## HfSSe in P3m1, sheet, 4 layers
PBE+D3(BJ) results
cleaving energy: 0.43 J/m2

## ordered W0.5Mo0.5O3 in Pmn2_1, free-standing 2D crystal, 2-layer-thick film
rev-vdW-DF2 results
cleaving energy: 0.28 J/m2

## In2Te5 (indium telluride) in Cmc2_1, free-standing 2D crystal, layer count 1
PET-MAD-S 1.6+D3(BJ) (machine-learned potential) results
cleaving energy: 0.31 J/m2

## AlGaMgS4 (aluminum gallium magnesium sulfide) in R3m, free-standing 2D crystal, layer count 1
SevenNet-l3i5+D3(BJ) (machine-learned potential) results
cleaving energy: 0.58 J/m2

## HfTiS2Se2 in P2/m, sheet, 3 layers
r²SCAN+D3(BJ) results
cleaving energy: 0.39 J/m2

## ordered MoS1.5Se0.5 in C2/m, free-standing 2D crystal, 2-layer-thick film
PBE+D3(BJ) results
cleaving energy: 0.54 J/m2

## Zn2PBr in R3m, free-standing 2D crystal, 3-layer-thick film
PET-OMat-S+D3(BJ) (machine-learned potential) results
cleaving energy: 0.31 J/m2

## beta-H2NiO2, free-standing 2D crystal, 2-layer-thick film
rev-vdW-DF2 results
cleaving energy: 0.55 J/m2

## WSSe in P-3m1, sheet, 4 layers
PBE+D3(BJ) results
cleaving energy: 0.62 J/m2

## InBi2SbS2Te4 in Pm, free-standing 2D crystal, 3-layer-thick film
SevenNet-0+D3(BJ) (machine-learned potential) results
cleaving energy: 0.41 J/m2

## ordered W0.5Mo0.5Se2 in Pmma, free-standing 2D crystal, 2-layer-thick film
MACE-MPA-0+D3(BJ) (machine-learned potential) results
cleaving energy: 0.51 J/m2

## PtSnS2Se2 in Pm, free-standing 2D crystal, layer count 1
PBE+D3(BJ) results
cleaving energy: 0.47 J/m2